{"compound": "CuNbTaHf", "space_group": "F-43m", "method": "HSE06 hybrid DFT", "E_f [eV/atom]": 0.16}
{"compound": "Ag₃LiGe₂O₆", "space_group": "P2₁", "method": "r2SCAN meta-GGA", "E_f [eV/atom]": -1.24}